First-principles data

BaMg2Bi2 (I4/mmm)
functional: r2SCAN shifted to the HSE06 gap+SOC
calculated onset above band gap: 0.53 eV
onset of direct absorption at 10 per μm: 1.72 eV
direct absorption at 589 nm: 29 per μm
efficiency of an ideal solar cell 0.5 μm thick by direct absorption: 0.7 %

gallium aluminum telluride (GaAlTe$_{3}$) (Cc, #9)
functional: r2SCAN+rVV10 shifted to the HSE06 gap
calculated onset above band gap: 0.54 eV
onset of direct absorption at 10 per μm: 2.37 eV
direct absorption at 589 nm: 3.8 per μm
efficiency of an ideal solar cell 0.5 μm thick by direct absorption: 16.3 %